Formula & Symmetry & System & Theory & Remark & Result \\
\hline
gaseous Mg(thd)2 & - & name: bis(2,2,6,6-tetramethyl-3,5-heptanedionato)magnesium & ωB97M-V//ωB97X-D3(BJ) & - & E(cation//cation) − E(cation//neutral) -0.46 eV \\
Si vacancy near the SiO₂/Si₀.₇₅Ge₀.₂₅(001) interface (Si₀.₇₅Ge₀.₂₅ strained to Si) & - & 4.8 Å into the Si0.75Ge0.25 from interface 2, at a site bonded to 1 Ge + 3 Si, Fermi level at the VBM of Si0.75Ge0.25, against Si & DFT (r2SCAN) & one site in one model; a nearby site is lower; a lower state of another sort isn't counted; not checked against measurements & ΔHf (q = +1) 3.53 eV; ΔHf (q = 0) 3.29 eV; ΔHf (q = -1) 3.58 eV \\
a-InGaZnO₄ model prepared by cooling at 3 K/ps & - & O atom (bonded to 2 In and 1 Zn; 3.43 Å from the defect) at interstitial H (charge +1; as a hydroxyl; nearest metals In at 2.6 Å, Zn at 2.6 Å, In at 2.6 Å, Ga at 2.7 Å and Zn at 2.9 Å) & DFT (r2SCAN) & such values missed their lab check; a learned potential made the glass; includes a lasting rearrangement of the glass & nuclear quadrupole coupling constant C_Q of ¹⁷O 4.76 MHz; asymmetry ηQ of the quadrupole coupling tensor 0.69 \\
(Li, Hf)-codoped w-GaN with Li on 8.33% and Hf on 16.7% of cation sites & - & zero stress, single Ga₃₆Hf₈Li₄N₄₈ SQS, monodomain state & hybrid DFT (HSE06) & not checked against measurements & C11 288 GPa; C12 122 GPa; C13 103 GPa; C33 255 GPa; C44 81 GPa \\
hydroxylated m-ZrO₂(1̄11) with 4.5 bridging OH/nm² & - & reaction O-H* + Mo(NtBu)2(NMe2)2 → O-Mo(NtBu)2(NMe2)* + HNMe2 (Mo(NtBu)2(NMe2)2 = bis(tert-butylimido)bis(dimethylamido)molybdenum), 1.33 nm² periodic slab model & optB88-vdW//r2SCAN+rVV10 & not checked against measurements & ΔEr for forming the adsorbed products from the non-interacting reactants -1.59 eV; ΔE, separated reactants → separated products -1.42 eV; energy required to desorb the gaseous product 0.17 eV \\
quartz (O₂Si) & #154 & migration of the phosphorus interstitial, path: the lowest for long-range travel along one line, charge -1 & DFT-PBEsol & not checked against measurements & migration energy 1.16 eV \\
amorphous Ta₂O₅ with 4.7×10¹⁴ OH/cm² & - & reaction O-H* + Hf(MeCp)2Me2 → O-Hf(MeCp)Me2* + MeCpH (Hf(MeCp)2Me2 = dimethylbis(methylcyclopentadienyl)hafnium), 1.27 nm² surface unit cell, gas-phase pressure of 10 Pa & transition-state theory on optB88-vdW//r2SCAN+rVV10 & r2SCAN+rVV10 missed its lab check on sticking probabilities; one patch of a glass that a learned potential made; the slab has a lower form; with estimated vibrations & common logarithm of the forward reaction rate coefficient (per second, from the adsorbed state) at 250 °C 0.6 \\
a-Si₂N₂O with mixed termination (1.7 NH₂ + 3.4 OH + 3.4 NH per nm²) & - & reaction N-H* + PCl3 → N-PCl2* + HCl, 1.18 nm² periodic slab model & rev-vdW-DF2//r2SCAN+rVV10 & not checked against measurements; its edge-sharing tetrahedra may be unusually reactive; one patch of a glass that a learned potential made; the adsorbed by-product has given its proton to another atom; the slab has a lower form & ΔEr for forming the adsorbed products from the non-interacting reactants -0.87 eV; energy required to desorb the gaseous product 0.72 eV \\
cubic GaP & - & gold replacing gallium (Au_Ga), total magnetization (μB): 2 for q = 0, 1 for q = -1 & HISS & the spin is unsure; such values missed their lab check & PL FWHM (0 K, electron capture, initial charge 0) 0.13 eV; FWHM at 0 K of the luminescence from hole capture by a centre of charge -1 0.14 eV \\
reaction Al(CH3CH(CH2)CH3)3I* + TiI3* → Al(CH3CH(CH2)CH3)2I* + Ti(CH3CH(CH2)CH3)I3* on Al-terminated γ-TiAl(110) & - & - & RPBE//rev-vdW-DF2 & may include the slab's own magnetism & activation energy Ea (reference: reactants adsorbed separately) 1.76 eV \\
the reaction cyclo[C(CHCH2)CHCHCHCH]* → cyclo[C(CHCH)CHCHCHCH]* + H* on Ir(111) & - & - & rev-vdW-DF2 & - & transition-state C–H bond length for the bond being broken 1.47 Å; rigid-slab imaginary frequency at the first-order saddle point, given as a positive number 790 cm^-1; net Bader charge on the adsorbate in the activated complex -0.27 e; zero-point vibrational energy correction to the forward reaction barrier -0.14 eV \\
orthorhombic Pca21 HfO₂ in which La atoms clustered next to one another take 12.5% of the metal sites and 3.12% of the O atoms are removed to balance the charge & - & Hf₂₈La₄O₆₂ periodic cell, no epitaxial constraint, relaxed lattice & r2SCAN+rVV10 & the polar phase is strongly distorted & εr^S (static, mean) 27.0; εaa(0) at fixed strain, a being the long axis 21.9; static dielectric constant along b at fixed strain 30.4; κ along the polar axis c (static, fixed strain) 28.5 \\
exit-channel complex of the gas-phase AlH(CH₃)₂ + Si₂Cl₆ → AlH(SiCl₃)(CH₃) + SiCl₃CH₃ silylation & - & singlet state & PW6B95-D3(BJ)//ωB97X-D3(BJ) & not checked against measurements & enthalpy at 298 K with respect to the infinitely separated reactants -81.4 kJ/mol \\
alpha-Al₂O₃ & #167 & zinc interstitial (Znᵢ), q = +2, n_def = 1 × 10²⁰ cm⁻³, no scattering by free carriers & r2SCAN + T-matrix and Boltzmann transport & this method missed its lab check on dopants that give free carriers; the defect's scattering is probably a little low & defect contribution to the mean phonon scattering rate at 2 THz 1.5 ns⁻¹; defect contribution to the mean phonon scattering rate at 3 THz 8.9 ns⁻¹; defect contribution to the mean phonon scattering rate at 4 THz 89 ns⁻¹; defect contribution to the mean phonon scattering rate at 6 THz 170 ns⁻¹; defect contribution to the mean phonon scattering rate at 8 THz 190 ns⁻¹; defect contribution to the mean phonon scattering rate at 12 THz 190 ns⁻¹ \\
bare monoclinic HfO2(-111) & - & ordered monolayer of the sulfonic acid C12H26O3S (R-SO3H → RSO3* + H*, R = dodecyl, H* on a surface anion), 2.29 molecules per nm², 1 per cell & r2SCAN+rVV10 on rev-vdW-DF2 geometries & not checked against measurements & average reaction energy per adsorbate (uncoated surface and gas as reference, negative = favourable) -4.42 eV \\
CSi & #216 & recoiling C atom, E_PKA = 24.8 eV, one run, T = 0 K, 184 atoms, CN = 4 (Si), initial velocity ≈3° off [110] and 33° off the PKA→bonded neighbor vector, impact parameter b = 0.2 Å to C 3.1 Å ahead & RPBE on r2SCAN geometries & not checked against measurements & max. PE over trajectory frames (perfect lattice taken as zero) 19.62 eV \\
SiHCl2 adsorbed on Si-terminated PtSi(011) (axes b < a < c) precovered with 5.1 F per nm² & - & periodic surface cell of 1.58 square nanometres & r2SCAN+rVV10//rev-vdW-DF2 & the same calculation in rev-vdW-DF2 missed its lab check on clean surfaces & formation energy w.r.t. HCl(g) + SiH₄(g) + H₂(g) -2.24 eV; coverage-induced change in adsorption energy from the clean surface (positive if weaker) 0.61 eV \\
MoN(CO)₂* → MoN(CO)* + CO* on the Mo/N-terminated β-Mo₂N(001) surface & - & - & harmonic transition-state theory on rev-vdW-DF2 & this method missed its lab check on barriers; the barrier may be far too high, as the path may not begin at the reactant's lowest pose; the saddle is mainly another motion than the bond's breaking & log₁₀ of the forward rate constant kf (s⁻¹) at 200 °C 6.1; log₁₀ of the forward rate constant kf (s⁻¹) at 300 °C 7.2; log₁₀ of the forward rate constant kf (s⁻¹) at 400 °C 8.0; log10 of the backward rate constant in site⁻¹ s⁻¹ at 300 °C and unit coverages 8.1 \\
Ru/Mo(110) (single adatom, 3% biaxial tensile strain) & - & - & transition-state theory on RPBE with r2SCAN+rVV10's prefactor & not checked against measurements & surface-diffusion hop rate per path, lowest-barrier direction, 25 °C 17 s⁻¹; surface-diffusion hop rate per path, lowest-barrier direction, 100 °C 2800 s⁻¹; surface-diffusion hop rate per path, lowest-barrier direction, 250 °C 910000 s⁻¹; surface-diffusion hop rate per path, lowest-barrier direction, 400 °C 2.3e+07 s⁻¹ \\
SiFBrI + H⁻ channel of DEA to gaseous SiHFBrI & - & - & r2SCAN-D4//ωB97X-D3(BJ) & not checked against measurements & thermochemical threshold Eth(0 K) 2.91 eV \\
gaseous AlMe(NH2)⁺ & - & singlet, cation of: amido(methyl)aluminium & ωB97X-D3(BJ) & - & Al-C internuclear distance 1.903 Å; Al-N internuclear distance 1.718 Å; angle between the Al–C and Al–N bonds 180 degrees \\
the second intermediate in the aqueous cleavage of the Si-O bond of Si(OSiH3)3-OH (a cluster model of SiO2) by NH2O⁻ & - & 3 further explicit waters, etchant at 1 mol/L, associative path; at this point: adduct & ωB97M-V/SMD//B3LYP-D4 & - & Wiberg index of the scissile Si–O bond to the leaving group 0.55; q_IAO(central Si) 1.78 e; intrinsic atomic orbital (IAO) charge of the departing oxygen -0.90 e \\
amorphous In-Ga oxide (In:Ga = 3:1) & - & In atom (bonded to 6 O; 2.77 Å from the defect) at interstitial H (charge +1; as a hydroxyl; nearest metals In at 2.4 Å, Ga at 2.7 Å, In at 2.7 Å, In at 2.8 Å and In at 2.9 Å) & DFT (r2SCAN) & not checked against measurements; a learned potential made the glass; without the cell's charged background, about 0.2 eV higher per unit of positive charge; with the core hole its sign may differ & initial-state contribution to the In 1s binding energy shift from the average over In atoms in the defect-free film 0.07 eV; initial-state ΔBE(In 1s) vs. the same atom without the defect 0.39 eV \\
H/Si(100)-(2×1) with H-Si-Si-H dimers & - & etch step (*Si)2(*SiH)Si(OCH3) + HF(g) → (*Si)2SiF(OCH3) + *SiH2 (HF breaking the Si-Si dimer bond), lateral cell size: 1.18 nm² & HSE06-D3(BJ)//r2SCAN+rVV10 & not checked against measurements & adsorption energy ΔE_ads of the unreacted species (more negative = more strongly bound) -0.44 eV; ΔE_rxn from isolated reactants to product -1.32 eV \\
β-Si₃N₄(0001) (6.0 NH₂/nm², 6.0 NH/nm²) & - & surface N atom (bonded to H and Si, and to Hf of the adsorbate; 0.1 Å above the adsorbate-free surface's top heavy atom; one of 2 alike) beside the adsorbed product of the step N-H* + N-Hf(NEtMe)3* → (N)2Hf(NEtMe)2* + HNEtMe (earlier: Hf(NEtMe)4 binds at N-H and loses NEtMe as HNEtMe), surface coverage 0.67 nm⁻² & r2SCAN+rVV10 & the product may have lower forms & bond length d(N-H) 1.01 Å; bond length d(N-Si) 1.70 Å; d(N–Hf_ads) 2.10 Å \\
pristine Ru(0001) & - & reaction Ru(cymene)(chd) → C16H21Ru* + H* (by C-H scission; Ru(cymene)(chd) = (1,3-cyclohexadiene)(p-cymene)ruthenium) at a full inhibitor layer of aniline (bound by aniline → C6H6N* + ½ H2; 1.9 per nm²), less one molecule per cell,, 1.57 nm² surface unit cell, gas-phase pressure of 10 Pa & transition-state theory on optB88-vdW//r2SCAN+rVV10 & not checked against measurements; a higher saddle may lie on the way; with estimated vibrations & decadic logarithm of the reverse reaction rate constant, k in s⁻¹, at 250 °C 11.2; log10 of the reactive sticking coefficient at 250 °C 0.0 \\
OsSi & #221 & off-center C on Si's site & LAK + defect scattering theory & not checked against measurements; spin-orbit coupling would change it & residual resistivity per atomic percent in the dilute limit 10.4 μΩ cm per at.% \\
gas-phase ion-pair formation e⁻ + TaO(OMe) → TaO⁻ + OCH3⁺ (rearranged) + e⁻ & - & - & ωB97M-V//ωB97X-D3(BJ) & not checked against measurements; spin-contaminated & thermochemical threshold Eth(0 K) 10.93 eV \\
Σ5 (001) twist grain boundary in bcc Nb & - & - & DFT (r2SCAN) & not checked against measurements & reversible work of separation into plain, relaxed crystal faces 3.53 J/m2; ideal work of cleavage of the bulk crystal on the GB planes 4.85 J/m2 \\
intralayer Ga interstitial in free-standing monolayer GaTe & - & - & r2SCAN+rVV10 + spin-orbit coupling & such values missed their lab check & trap level Et − Ev (1-/1+) 1.08 eV; trap depth Ec − Et (1-/1+) 0.63 eV; (+1/-1) charge transition level relative to the vacuum level -4.33 eV \\
the reaction SiCl3CH3* → CH3* + SiCl3* on Si-terminated Mo3Si(110) & - & - & RPBE//rev-vdW-DF2 & only an estimate, as no saddle converged; further bonds break past the saddle; the reactant is unbound in this method, so this means little & activation energy from the adsorbed reactant 1.93 eV \\
interstitial O at the (112)[1-10] symmetric tilt grain boundary in C11b MoSi2 & - & solute coverage of 4.89 nm⁻² & PBEsol + Landauer transport & the same calculation in r2SCAN missed its lab check on pure metals' clean boundaries; may not be converged; sensitive to the cell, as the crystal has few channels & impurity-induced excess boundary resistance (resistance × area) -6.3 fΩ m²; RA 7.39 fΩ m²; ⟨R⟩, average electron reflection probability 51.6 %; area-normalized Landauer conductance 0.06989 ×10¹⁵ S/m² \\